First-principles data

Crystal & Case & Theory & Remark & Ga 1s binding energy shift in the initial-state approximation, relative to the Ga mean in the pristine film [eV] & Initial-state contribution to the Ga 1s binding energy shift, referenced to the same atom with no defect present [eV] \\
\hline
low-density non-crystalline InGaZnO$_4$ (mass density 4.75 g/cm³) & Ga atom (neighbours O at 1.81, 1.87 and 1.87 Å; H at 1.61 Å; nearest metal Zn at 3.03 Å; 1.61 Å from the defect) at an O vacancy holding one H (charge -1; as H on metal; the missing O was bonded to 2 Ga and 1 Zn; nearest metals Zn at 1.7 Å, Ga at 1.7 Å, Ga at 2.9 Å, Ga at 3.5 Å and In at 3.8 Å) & r²SCAN & not checked against measurements; a learned potential made the glass; metals trap two of the electrons, and in HSE06 such forms are almost never as stable as charge +1; without the cell's charged background, about 0.2 eV higher per unit of positive charge; with the core hole its sign may differ & -0.04 & 0.32 \\